Computed values

| formula | symmetry | system | method | remark | mean atomic volume [Å3/atom] |
|---|---|---|---|---|---|
| Cu3In2FeS6 | C2 | - | PET-OMat-S (machine-learned potential) | not the ground state | 20.5 |
| NbPt | P4/mmm | - | AM05 | - | 15.9 |
| RbK2LaBr6 | R3 | +1% biaxial strain parallel to (0001) | r2SCAN | - | 42.0 |
| PtSSe | C2/m | - | r2SCAN+rVV10 | - | 21.4 |
| Pb3Se4 | C2/m | - | r2SCAN | - | 30.4 |
| Mg2CdZn2Se5 | Imm2 | - | PBEsol | - | 25.0 |
| CsRbSe | P42/mmc | - | mBEEF | - | 48.1 |
| In4P2NSb | P3m1 | - | HSE06 | - | 25.0 |
| γ-InSe | R3m | - | r2SCAN+D3(BJ) | - | 29.6 |
| Sc3NbN4 | Cmmm | - | r2SCAN | - | 11.1 |
| MgPt3Ag2 | P-3m1 | - | PET-OMat-S (machine-learned potential) | - | 16.4 |
| Ge8SiC | Imm2 | - | vdW-DF-C09 | - | 20.8 |
| PbS2 | P63mc | - | r2SCAN+rVV10 | - | 24.2 |
| In3GaSe3S | Cm | - | rVV10 | - | 28.6 |
| In4BN4Sb | R3m | P = 3 GPa | HSE06 | - | 15.9 |
| Sr3PbSe4 | P4/mmm | +1% biaxial strain parallel to (001) | PBEsol | - | 30.0 |